First-principles data

* ScPt2Pb (space group Fm-3m): rMS-RPBEl formation enthalpy -0.65 eV/atom
* MgGa2 (space group R-3m, rhombohedral): DFT (PBEsol) formation enthalpy 0.02 eV/atom [observed: MgGa2 (phase not stated): formation enthalpy -34.2 kJ/mol (referred to solid Mg and solid Ga)]
* Sr2Ir2GaSi (space group P4mm, tetragonal): vdW-DF3-opt1 formation enthalpy -0.66 eV/atom
* W2MoS3Se3 (space group Cm): PET-OMAD-S+D3(BJ) (machine-learned potential) formation enthalpy -0.83 eV/atom